TaWV2S8 (Pmm2, orthorhombic), +0.8% biaxial strain in the (010) plane
functional: r2SCAN+D3(BJ)
remark: without LO-TO splitting
highest Γ-point phonon frequency: 417 cm⁻¹

ordered AgScSe0.5S0.5Te (P1, triclinic), on the lattice of Ag2In2SeSTe2
functional: hybrid DFT (HSE06)
theoretical band gap Eg: 2.2 eV

MgZn2Te3 (Cmc2_1, orthorhombic)
functional: CAM-B3LYP
remark: without LO-TO splitting
highest Γ-point phonon frequency: 253 cm⁻¹

AuBO2 (Cc)
functional: hybrid DFT (HSE06)
theoretical lowest direct bandgap: 2.412 eV

ordered LaP0.5Sb0.5 (P4/mmm, tetragonal), on the lattice of La2AsSb
functional: DFT (LDA)
average DOS within approximately ±0.2 eV of the Fermi level: 0.121 states/eV per atom

Ga2AlAsSb2 (I-4m2), -3% uniaxial strain along [110], other dimensions held
functional: DFT-PBEsol
minimum optical phonon frequency ω_min at the Γ point (imaginary modes negative): 55.02 cm⁻¹

BeCa2O3 (Imm2, orthorhombic)
functional: hybrid DFT (HSE06)
theoretical lowest direct bandgap: 4.350 eV

AgGaSO5 (C2/c, monoclinic)
functional: DFT-PBEsol
minimum optical phonon frequency ω_min at the Γ point (imaginary modes negative): 42.81 cm⁻¹
mean clamped-ion dielectric constant: 3.684
orientationally averaged refractive index in the long-wavelength limit: 1.919

PdCuSc2 (Fm-3m, cubic), on the lattice of PdCuAl2
functional: vdW-DF2
minimum optical phonon frequency ω_min at the Γ point (imaginary modes negative): 146.3 cm⁻¹

RuPSe (P2_1/c, monoclinic)
functional: BLYP
volume: 18 Å^3/atom

CaCdYZn (P4mm)
functional: DFT-PBEsol
minimum optical phonon frequency ω_min at the Γ point (imaginary modes negative): 93.96 cm⁻¹
phonon-limited basal-plane resistivity at 300 K: 28.03 μΩ cm
phonon resistivity ρph parallel to c at T = 300 K: 50.75 μΩ cm
dimensionless electron–phonon coupling λel-ph: 0.431
conduction-electron mean free path at 300 K: 4.388 nm

ordered Mg0.4Cd0.6O (Imm2, orthorhombic)
functional: rev-vdW-DF2
theoretical band gap Eg: 0.5 eV

Si7C (Amm2, orthorhombic)
functional: GFN1-xTB (tight binding)
minimum optical phonon frequency ω_min at the Γ point (imaginary modes negative): 71.44 cm⁻¹

MgZnSe2 (R3m)
functional: DFT-PBEsol
bulk modulus: 55 GPa

AgNbMoAl (P4mm, tetragonal)
functional: DFT-PBEsol
remark: without LO-TO splitting
highest Γ-point phonon frequency: 274 cm⁻¹

hexagonal MnPtGa (P63/mmc)
functional: r2SCAN+SOC
average DOS within approximately ±0.2 eV of the Fermi level: 0.331 states/eV per atom
largest atomic spin magnetic moment: 4.002 μ_B
largest absolute orbital contribution to an atom's magnetic moment: 0.028 μ_B

TeO2 (C2, monoclinic), at 3 GPa
functional: DFT (r2SCAN)
minimum optical phonon frequency ω_min at the Γ point (imaginary modes negative): 118.4 cm⁻¹

NiAs-type TiSe, +1% biaxial strain in the (11-20) plane
functional: DFT-PBEsol
theoretical band gap Eg: 0.0 eV

WPt8 (I4/mmm, tetragonal)
functional: EAM (force field)
volume: 15 Å^3/atom

SrMg2SnSi (I4mm, tetragonal)
functional: DFT (r2SCAN)
remark: doubtful
average DOS within approximately ±0.2 eV of the Fermi level: 0.278 states/eV per atom

Pb3CdTe4 (C2/m, monoclinic)
functional: hybrid DFT (HSE06)
theoretical lowest direct bandgap: 1.436 eV

RuPtP (F-43m, cubic)
functional: DFT-PBEsol
remark: without LO-TO splitting
highest Γ-point phonon frequency: 326 cm⁻¹

Cs2Li2ThO4 (C2/m, monoclinic)
functional: DFT-PBEsol
minimum optical phonon frequency ω_min at the Γ point (imaginary modes negative): 38.96 cm⁻¹
mean clamped-ion dielectric constant: 3.888
orientationally averaged refractive index in the long-wavelength limit: 1.972

LaCaPtAl (R3m, rhombohedral)
functional: DFT-PBEsol
remark: doubtful
average Fermi velocity: 2.061 10⁵ m/s

La2Pd2SiAs (P-6m2, hexagonal)
functional: rev-vdW-DF2
volume: 23 Å^3/atom

Cu3InGa2Te6 (Cm)
functional: PBEsol+D3
average DOS within approximately ±0.4 eV of the Fermi level: 0.195 states/eV per atom

HfAuAl (P6_3/mmc, hexagonal)
functional: RPA@PBEsol
remark: doubtful: it includes the strain energy of another functional's geometry
formation energy: -0.5 eV per atom

HfCuAl2 (P4/mmm, tetragonal)
functional: DFT-PBEsol
bulk modulus: 124 GPa

ScHfTaO6 (P42nm), +4.5% uniaxial strain along [100], other dimensions held
functional: DFT (r2SCAN)
E_strain: 20.40 meV per atom
σ (uniaxial, tension positive): 11.71 GPa

Ta2NbSi2C5 (P3m1, trigonal)
functional: r2SCAN+SOC
average DOS within approximately ±0.2 eV of the Fermi level: 0.382 states/eV per atom

FeGa (Cmcm, orthorhombic)
functional: hybrid DFT (HSE06)
remark: not the ground state
formation energy: 0.0 eV per atom

Hf4AsGeN2 (P-6m2, hexagonal), on the lattice of Hf4AuGeN2
functional: hybrid DFT (HSE06)
theoretical band gap Eg: 0.0 eV